DFT results

crystal; symmetry; case; method; remark; result
Mg1 O2 Zn1; P4/mmm; -; HSE06; doubtful: it includes the strain energy of another functional's geometry; energy of mixing from MgO and ZnO in the Fm-3m structure -4.437 meV/atom
Al3 As1 P1 Sb1; P3m1; Sn-for-P substitution, 1 in 4; PBEsol; -; substitution energy 1.96 eV